| formula | case | functional | remark | result |
|---|---|---|---|---|
| bare TiN(100) | (dimethylamino)dimethyl(octyl)silane adsorbed, 1.78 nm² cell | r²SCAN+rVV10 | crowded by its periodic images | nearest-neighbour distance from the molecule's N to surface Ti 2.55 angstrom; largest Si-N bond stretch on adsorption 4 %; adsorbate net charge from Bader analysis -0.13 e |
| (-111) facet of monoclinic HfO2 bearing 2.3 terminal and 6.9 bridging chlorine atoms per square nanometer | reaction Mo(PhEt)2 → Mo(PhEt)* + PhEt (Mo(PhEt)2 = bis(ethylbenzene)molybdenum), surface cell area 1.31 nm², p = 10 Pa | transition-state theory on rev-vdW-DF2//r²SCAN+rVV10 | this method missed its lab check on sticking probabilities; a lower path may exist; a spin crossing wasn't calculated; includes the strain of a crowded layer; the saddle may be that of another motion | decadic logarithm of the reverse reaction rate constant, k in s⁻¹, at 250 °C 7.1; decadic logarithm of the reaction probability per incident molecule at 250 °C -14.3 |
| amorphous SiO2 with 4.1 OH per nm² | HfCl4 adsorbed on a full inhibitor layer of (tert-butyl)(dimethylamino)dimethylsilane (bound by SiMe2(tBu)(NMe2) + H* → SiC6H15* + C2H7N; 2.1 per nm²), less one molecule per cell,, 1.45 nm² cell | transition-state theory on HSE06-D3(BJ)//r²SCAN+rVV10 | not checked against measurements; one patch of a glass that a learned potential made; the slab has a lower form; with estimated vibrations | Arrhenius E_des for intact molecular desorption at 250 °C 1.25 eV; decadic logarithm of the molecular desorption rate constant in s⁻¹ at 150 °C 3.1; decadic logarithm of the molecular desorption rate constant in s⁻¹ at 250 °C 6.0; decadic logarithm of the molecular desorption rate constant in s⁻¹ at 350 °C 7.9 |
| clean (110) surface of tungsten | reaction MoCl5 → MoCl5* (between the inhibitors) at a full inhibitor layer of 1-octanethiol (bound by OctSH → C8H17S* + ½ H2; 6.1 per nm²), less one molecule per cell,, surface cell area 1.48 nm², p = 10 Pa | transition-state theory on optB88-vdW//r²SCAN+rVV10 | not checked against measurements; from a constrained structure, not a true saddle; the inhibitors move aside, over an unknown barrier; the top may be a constrained point on the way into the layer; with estimated vibrations | decadic logarithm of the reverse reaction rate constant, k in s⁻¹, at 400 °C -8.9; decadic logarithm of the reaction probability per incident molecule at 400 °C -2.1 |